{"formula": "bare Ru(0001) slab", "case": "C atom (bonded to 3 H and C; C-C 1.50 Å; one of 3 alike) of intact adsorbed Si(OEt)4, adsorbate coverage of 0.99 per nm²", "xc": "RPBE ΔSCF on r²SCAN+rVV10 geometries", "remark": "its lab check passed, but had no case like this; the hole is probably overscreened in this small cell", "core-level C 1s binding energy (from the Fermi level, calibrated to one measured line) [eV]": 285.29}
{"formula": "hydroxylated monoclinic HfO2(-111), with 2.3 terminal OH and 2.3 bridging OH per nm²", "case": "C atom (in C6H17HfN2; bonded to 3 H and N; one of 2 alike) of the adsorbed product of the step O-Hf(NEtMe)3* → O-HfH(NEtMe)2* + MeN=CHMe (earlier: Hf(NEtMe)4 binds at O-H and loses NEtMe as HNEtMe), coverage 0.76 per nm²", "xc": "r²SCAN ΔSCF on r²SCAN+rVV10 geometries", "remark": "its lab check passed, but had no case like this; the product may have lower forms", "core-level C 1s binding energy (from the vacuum level of the adsorbate-free surface, calibrated to one measured line) [eV]": 290.54}
{"formula": "clean Si(100)-p(2×2) surface with asymmetric dimers", "case": "C atom (in C2H6N; bonded to 3 H and N; 2.1 Å above the adsorbate-free surface's top heavy atom) of reacted Sn(NMe2)4 (split into C6H18N3Sn (on Si) and C2H6N (on Si)), adsorbate coverage of 0.85 per nm²", "xc": "PBEsol ΔSCF on r²SCAN+rVV10 geometries", "remark": "its lab check passed, but had no case like this; other products may be lower", "core-level C 1s binding energy (from the vacuum level of the adsorbate-free surface, calibrated to one measured line) [eV]": 290.87}
{"formula": "low-cristobalite SiO₂ (101) facet terminated by single silanols at 4.9/nm²", "case": "C atom (in C4H11NSi; bonded to 2 H and N) of the adsorbed product of the step O-SiMe2(NMe2)* + H → O-SiMe2(NMeCH2)* + H2 (earlier: SiMe2(NMe2)2 binds at O-H and loses NMe2 as HNMe2), adsorbate coverage of 0.61 per nm²", "xc": "PBEsol ΔSCF on r²SCAN+rVV10 geometries", "remark": "its lab check passed, but had no case like this; the product may have lower forms; about the mean of a spin-split line", "core-level C 1s binding energy (from the vacuum level of the adsorbate-free surface, calibrated to one measured line) [eV]": 290.48}
{"formula": "Mo(110), with half a layer of O in threefold hollows (2×1)", "case": "C atom (in C2H5O; bonded to 2 H, O and C) of reacted SiMe3(OEt) (split into C3H9Si (on O) and C2H5O (on Mo)), coverage 0.89 per nm²", "xc": "r²SCAN ΔSCF on r²SCAN+rVV10 geometries", "remark": "its lab check passed, but had no case like this; other products may be lower", "core-level C 1s binding energy (from the Fermi level, calibrated to one measured line) [eV]": 286.22}
{"formula": "bare W(110) slab", "case": "C atom (in C8H23N4Ti; bonded to 3 H and N; one of 6 alike) of reacted Ti(NMe2)4 (split into C8H23N4Ti (on W) and H (on W)), adsorbate coverage of 0.88 per nm²", "xc": "PBEsol ΔSCF on r²SCAN+rVV10 geometries", "remark": "its lab check passed, but had no case like this; other products may be lower; the hole is probably overscreened in this small cell; a charge-transfer final state, so the main line may lie higher", "core-level C 1s binding energy (from the Fermi level, calibrated to one measured line) [eV]": 286.37}
{"formula": "bare amorphous InGaZnO4", "case": "C atom (bonded to H, N and C; one of 2 alike) of intact adsorbed pyridine, coverage 0.86 per nm²", "xc": "r²SCAN ΔSCF on r²SCAN+rVV10 geometries", "remark": "its lab check passed, but had no case like this; one small patch, and a learned potential made the glass", "core-level C 1s binding energy (from the vacuum level of the adsorbate-free surface, calibrated to one measured line) [eV]": 291.88}
{"formula": "bare (110) face of RuAl", "case": "C atom (bonded to 2 F, and to 2 Ru of the surface) of intact adsorbed CF2, adsorbate coverage of 1.00 per nm²", "xc": "PBEsol ΔSCF on r²SCAN+rVV10 geometries", "remark": "its lab check passed, but had no case like this; at best metastable, as a reacted form is lower", "core-level C 1s binding energy (from the Fermi level, calibrated to one measured line) [eV]": 286.91}